At the GGA-PBEsol level, tetragonal ordered Hf0.25Zr0.75O2 (space group P-4m2, No. 115) (remark: doubtful) shows a hole mass (harmonic mean over directions) of 1.642 m_e. At the LDA level, a sheet of ordered ZrSe1.5S1.5 (in-plane strain: +2%, biaxial) shows an energy relative to the unstrained cell of 6.593 meV/atom and a mean in-plane stress, positive in tension of 2.220 N/m.